Computed values

Compound, Space group, Theory, Result
alpha-stannous sulfide(001), -, r²SCAN+rVV10, surface energy 0.3 J/m2
trigonal C1 N2 Sr1 Zr2, "P-3m1, No. 164", DFT (r2SCAN), density 6.10 g/cm³; energy above competing phases 42 meV/atom; cohesive energy 6.41 eV/atom; states at Fermi level 0.07 per eV per atom
monoclinic Ba1 O2 Sn1, "P21/c, No. 14", DFT (r2SCAN), bulk modulus 52 GPa
monoclinic Ni1 O6 Si2 Zn1(010), "C2/c, No. 15", r²SCAN+U, surface energy 1.0 J/m2